Simulation summary

When Ta2NbGe6 (C222) is calculated with rSCAN (remark: doubtful: it includes the strain energy of another functional's geometry), the formation energy per atom is -0.26 eV per atom.

When GaN2Sc (P3m1) is calculated with PBEsol (remark: doubtful), the reciprocal of the direction-averaged inverse hole effective mass is 0.715 mₑ.

When Y2HfGeO7 (Cm) is calculated with r²SCAN+rVV10 (remark: doubtful), the reciprocal of the direction-averaged inverse hole effective mass is 5.457 mₑ.

When Cl2LuP2Ta (R-3m) (at 6 GPa) is calculated with HSE03, the computed bandgap energy is 0.00 eV.

We ran SCAN on AgCu2Sb (F-43m) (at 4 GPa) and found that its volume is 15.8 Å³ per atom.

When GaIn2N3 (P3m1) (-4.5% biaxial strain parallel to (0001)) is calculated with GFN1-xTB (tight binding), the volume is 14.8 Å³ per atom.

When BaCaO6Ti2 (P4/mmm) (uniaxial strain ε = +0.75% along [100]) is calculated with PBEsol, the cell length c is 7.804 Å, the ρ_calc is 5.090 g/cm3, the avg. NN distance rNN is 2.100 Å, the shortest center-to-vertex distance in the Ca coordination polyhedron is 2.683 Å, the distance from Ca to its farthest first-shell neighbor is 2.778 Å and the avg. transverse strain εT is -0.190 %.

We ran PW91 on Al2N4ScY (Pmm2) and found that its conduction-band effective mass is 0.37 mₑ.